First-principles data

Q: What does DFT-PBE give for Ga6P4AsSb (space group Cm)?
A: The mean distance from the Ga site to its 4 nearest neighbours is 2.455 Å.

Q: What does DFT-r2SCAN give for monoclinic As1 Ga8 P7 (space group Cm, #8)?
A: The mean distance from the Ga site to its 4 nearest neighbours is 2.371 Å.

Task: estimate the DFT-PBE result for monoclinic B1 Ga2 In3 N6 (space group Cm, #8).
Answer: mean distance from the Ga site to its 4 nearest neighbours 1.989 Å

Task: estimate the DFT-r2SCAN result for monoclinic As1 Ga6 Sb5 (space group Cm, #8).
Answer: mean distance from the Ga site to its 4 nearest neighbours 2.624 Å